| Compound | Symmetry | Method | Result | experiment |
|---|---|---|---|---|
| scandium titanium antimonide Sc$_{2}$TiSb$_{3}$ | R$\bar{3}$m, No. 166 | PBE | volume 24.5 Å³ per atom | - |
| hafnium molybdenum silicide HfMoSi | F$\bar{4}$3m, No. 216 | PBE | net moment 0.00 μB per atom | - |
| SnGeO$_{3}$ | C2/m, No. 12 | HSE06 | calculated least direct gap 3.77 eV | - |
| costibite CoSbS | Pmn2$_{1}$, No. 31 | PBE | density 6.83 g/cm³; energy above competing phases 12 meV/atom; cohesive energy 3.94 eV/atom; states at Fermi level 0.15 per eV per atom | density 6.87 g/cm³ (marcasite type, 298 K, ordered, mineral costibite, X-ray density) |
| yttrium hafnium niobium oxide YHf$_{2}$NbO$_{8}$ | P2/c, No. 13 | r2SCAN | density 7.88 g/cm³; energy above competing phases 70 meV/atom; cohesive energy 7.40 eV/atom | - |
| barium zinc fluoride BaZnF$_{4}$ | I4$_{1}$/a, No. 88 | r2SCAN | density 4.64 g/cm³; energy above competing phases 47 meV/atom; cohesive energy 4.53 eV/atom | - |
| beryllium tin fluoride BeSnF$_{6}$ | P2$_{1}$/c, No. 14 | r²SCAN+rVV10 | density 3.73 g/cm³; cohesive energy 4.53 eV/atom | - |
| GeIrSe | P2$_{1}$/c, No. 14 | r²SCAN+rVV10 | mean electron mass 1.22 electron masses | - |
| lithium aluminum antimonide Li$_{3}$AlSb$_{2}$ | Ibam, No. 72 | r²SCAN, of the electrons alone, at long wavelengths | birefringence 0.453; refractive index 3.110 | - |
| CsHgScTe3 | Cmcm | r2SCAN | energy of formation -1.05 eV per atom | - |
| calcium aluminum thorium oxide CaAl$_{2}$ThO$_{6}$ | Pmn2$_{1}$, No. 31 | r2SCAN | density 6.68 g/cm³; energy above competing phases 27 meV/atom; cohesive energy 6.78 eV/atom | - |
| barium palladium silicide BaPdSi | P2$_{1}$3, No. 198 | PBEsol | logarithmic mean energy of the phonons that couple 14.7 meV; product of λ and the phonons' mean square energy 81 meV² | - |